Calculated properties

Rb<sub>2</sub>SnS<sub>3</sub> in P-1, No. 2 was studied in r²SCAN+rVV10, where its enthalpy of formation equals -1.1 eV atom⁻¹.